Computed values

| formula | case | method | ωE (stiffest axis, all other atoms clamped) [cm⁻¹] | second-highest vibrational wavenumber from the single-atom partial Hessian (all other atoms frozen) [cm⁻¹] | Einstein-oscillator wavenumber ν̃_E for one atom vibrating along its axis of smallest force constant in an otherwise rigid lattice [cm⁻¹] |
|---|---|---|---|---|---|
| 2H-AlN | B_Al-C_N pair, charge +2, Cs symmetry, atom: the defect's C, with 1 B, 1 N and 2 Al as neighbours | DFT-r2SCAN | 876 | 527 | 437 |